Computed values

H adsorbed on clean Pt(111), coverage 30.0 nm⁻², 0.80 nm² cell by r2SCAN+rVV10 (remark: a rebuilt layer, which a real surface needn't reach; r2SCAN+rVV10's magnetism here may be an artefact) -> mean net atomic charge (Bader) of added H with 1 Pt neighbors 0.00 e, mean length of the H-Pt bonds formed by added H with Pt coordination number 1 1.556 angstrom
oxygen vacancy near the a-SiO₂/a-InGaZnO₄ interface, 5.9 Å into the amorphous SiO2 from interface 2, total charge +1, reaction: Si-H-Si → Si-Si + H on a nearby anion by HSE06 + transition-state theory with a kT/h prefactor (remark: one path at one site in one model; not checked against measurements) -> log10 of the zero-point-energy-corrected forward reaction frequency in Hz (s⁻¹) at 125 °C -13.9, log10 of the zero-point-energy-corrected forward reaction frequency in Hz (s⁻¹) at 400 °C -2.7, log10 of the backward rate constant in s⁻¹, including ZPE correction, at 125 °C -9.4, log10 of the backward rate constant in s⁻¹, including ZPE correction, at 400 °C 0.0
pristine tantalum (110) substrate, O atom (in OH; bonded to H, and to 3 Ta of the surface) of reacted acetic acid (split into C2H3O (on Ta) and OH (on Ta)), coverage 0.81 per nm² by RPBE ΔSCF on r2SCAN+rVV10 geometries (remark: other products may be lower) -> binding energy of the O 1s photoemission line (zero at the Fermi level, calibrated using one measured line) 532.71 eV
Si(100)-p(2×2) (clean, buckled dimers), reacted BMe3 (split into C2H6B (on Si) and CH3 (on Si)), coverage 0.85 per nm² by r2SCAN on r2SCAN+rVV10 geometries (remark: other products may be lower) -> vacuum level with the adsorbate relative to that of the adsorbate-free surface -0.54 eV
gas-phase reaction TeMe(hmds) → TeMe + hmds, hmds: bis(trimethylsilyl)amido by a collision-limit estimate on r2SCAN-D4//PBE0-D3(BJ) (remark: not checked against measurements; spin-orbit coupling is treated only roughly) -> log10(k∞,max/s⁻¹) at 200 °C -3.7, log10(k∞,max/s⁻¹) at 300 °C 0.4, log10(k∞,max/s⁻¹) at 400 °C 3.2
antipolar orthorhombic (Pbca) Hf0.5Zr0.5O2 with La on 3.12% of the cation sites, Sc on 3.12% of the cation sites and compensating vacancies on 1.56% of the O sites, stress-free, one quasi-random Hf15Zr15LaScO63 cell by r2SCAN (remark: not checked against measurements) -> energy relative to the polar orthorhombic Pca2_1 phase -12.2 meV per formula unit
polar Pca2₁ phase of HfO₂ with 3.12 cat.% Sr and compensating vacancies on 1.56% of O sites, (001) film at +1% biaxial strain, one quasi-random Hf31SrO63 cell, uniform polarization reversal with oxygen crossing the cation planes, through Pbcm by r2SCAN (remark: not checked against measurements) -> polarization reversal barrier 178.7 meV per formula unit, energy of the switched state relative to the initial state, with the dopant sites unchanged -0.1 meV per formula unit, switched charge density along c divided by two (Ps) 68.6 μC cm⁻²
aqueous cleavage of the Si-Si bond of Si(SiH3)(CH3)(OH)-SiH3 (a cluster model of silicon with carbon) by OH⁻, 3 further explicit waters, etchant at 1 mol/L, associative path by r2SCAN-D4/SMD//B3LYP-D4 (remark: this method missed its lab check) -> relative free energy of the product complex (PC) at 25 °C, with the sum of the isolated reactants set to zero -98.9 kJ mol⁻¹
stack of α-In2Se3 (fourfold side down), α-In2Se3 (fourfold side down) and α-In2Se3 (fourfold side up) (bottom to top) in AbBcA CbBaC AcBbA stacking, sites lettered from the bottom, anions in capitals by rev-vdW-DF2 (remark: not checked against measurements; rough, as the gap is nearly or fully closed) -> average electrostatic potential at the atoms of layer 2 relative to those of layer 1 (layers numbered from the bottom) -810.2 mV, average electrostatic potential at the atoms of layer 3 relative to those of layer 2 (layers numbered from the bottom) 82.2 mV
Si_Al substitutional defect at the 180° DW on (101̄0) in wz-AlN, the zigzag inversion boundary IDB*, charge +1, one defect per 93 Å² of wall by LDA on r2SCAN+rVV10 geometries (remark: not checked against measurements; uncorrected for its images' field, which can attract the wall) -> binding energy of the defect to the domain wall, positive for attraction 0.092 eV, absolute domain-to-domain energy difference of the defect 0.000 eV
gaseous NbF4(PH3), name: tetrafluoro(phosphine)niobium by ωB97M-V//ωB97X-D3(BJ) (remark: not checked against measurements; a ground state's spin is unsure) -> adiabatic electron affinity 1.24 eV
the reaction Hf(HI)N* → HfN* + HI* on Hf/N-terminated HfN(100) by rev-vdW-DF2 (remark: this method missed its lab check; the program warned about an electronic state; freeing the products takes more than this barrier; the saddle is mainly another motion than the bond's breaking; a reactant or product has no intact minimum) -> ETS − EIS, with the adsorbed reactant as initial state 0.23 eV
TaH₂* + H* → TaH* + H₂* on Si-terminated TaSi₂(101̄2) by optB88-vdW//rev-vdW-DF2 (remark: the same calculation in rev-vdW-DF2 missed its lab check; the surface itself rearranges) -> Ea relative to separately adsorbed reactants 1.23 eV
gas-phase dissociative electron attachment e⁻ + BH(OMe) → BH + OCH3⁻ by B2GP-PLYP-D3(BJ)//ωB97X-D3(BJ) (remark: not checked against measurements) -> minimum energy thermochemically required for the reaction at 0 K 3.70 eV
α-aluminum(III) oxide (space group R3̄c), tellurium substituting for oxygen, charge 0, atom: O with 4 Al at 1.74 to 2.07 Å, 3.9 Å from the defect by r2SCAN -> ground-state partial charge on oxygen from Bader analysis -1.68 e, Bader charge difference Δq of O (defective minus pristine crystal) -0.01 e
a-In-Zn-O (cation ratio In:Zn = 1:1), In atom (bonded to 6 O; 3.02 Å from the defect) at interstitial H (charge -1; as H on metal; nearest metals In at 1.8 Å, In at 2.0 Å, In at 2.9 Å, In at 2.9 Å and In at 3.0 Å) by r2SCAN (remark: not checked against measurements; a learned potential made the glass; usually not the lowest form at this charge; without the cell's charged background, about 0.2 eV higher per unit of positive charge; with the core hole its sign may differ) -> initial-state In 1s core-level binding energy shift relative to the In average in the defect-free film -0.81 eV, initial-state contribution to the In 1s binding energy shift, referenced to the same atom with no defect present 0.03 eV
t-ZrO₂:Li (P42/nmc) with 6.25% Li on the cation sublattice and 4.69% charge-compensating V_O on the O sublattice, stress-free, one quasi-random Zr30Li2O61 cell by PBEsol (remark: not checked against measurements; the tetragonal cell has distorted in this method) -> shortest cell edge in the pseudocubic setting 5.107 angstrom, median of the three pseudocubic lattice parameters 5.108 angstrom, longest pseudocubic lattice constant 5.109 angstrom
gaseous Se(iPr)⁺, triplet, cation of: isopropylselenium by ωB97X-D3(BJ) -> zero-point vibrational energy 2.543 eV
AlMe3 adsorbed on α-cristobalite SiO2(101) with 4.9 Si-CH3 per nm², coverage 0.61 per nm², intact by r2SCAN+rVV10 -> net QTAIM charge of the adsorbate 0.01 e, vacuum level shift ΔE_vac due to adsorption 0.17 eV
Al(N(CH₃)₂)2(ad) → Al(N(CH₃)₂)(ad) + N(CH₃)₂(ad) on Al₃Sc(111) (Al/Sc-terminated) by rev-vdW-DF2 -> TS Al···N distance (bond cleavage) 3.09 angstrom, TS imaginary mode frequency with a frozen slab (absolute value) 55 cm^-1, net adsorbate charge at the transition state from Bader analysis -0.56 e, change in forward activation energy on including zero-point energy -0.06 eV
first intermediate in the aqueous cleavage of the Si-Si bond of SiH(OH)-SiH2 in the ring SiH(OH)(SiH2)3 (a cluster model of amorphous silicon) by F⁻, 3 further explicit waters, etchant at 1 mol/L, associative path; at this point: adduct by B3LYP-D4/C-PCM -> length of the Si–Si bond to the leaving group 2.571 angstrom, Si–F bond distance (new bond) 1.760 angstrom, new bond–leaving group bond angle 176 °
gas-phase dissociative electron attachment e⁻ + GaCl2(OMe) → GaCl2 + OCH3⁻ by ωB97M-V//ωB97X-D3(BJ) (remark: not checked against measurements) -> minimum energy thermochemically required for the reaction at 0 K 2.11 eV
aqueous species Ta(HPO₄)(OH)₄(H₂O)⁻, octahedral, singlet, ligand bound by 1 phosphoryl O, protonated at phosphoryl O; ligand, in any protonation state: phosphate by B3LYP-D4/C-PCM with no outer waters -> bond length from Ta to the ligand's phosphoryl O 2.006 Å, shortest distance from Ta to a coordinated hydroxide oxygen 1.925 angstrom, max. tantalum–hydroxide bond length r(Ta–OH) 2.007 angstrom, Ta–O(H2O) bond length 2.270 angstrom
Ru (space group P63/mmc), (11-20) surface, 16.2 Å slab, relaxed in the 1×1 cell, cut between atomic planes 1.35 Å apart, for the Ru atom 1.25 Å below the outermost atom by r2SCAN (remark: r2SCAN probably overstates the clean faces' magnetism) -> atomic displacement along the outward surface normal from the bulk-truncated position 0.00 angstrom, magnitude of the lateral shift from the unrelaxed bulk position 0.03 angstrom, q_Bader -0.02 e, minimum Ru-Ru distance 2.603 angstrom, site-resolved magnetic moment 0.02 μB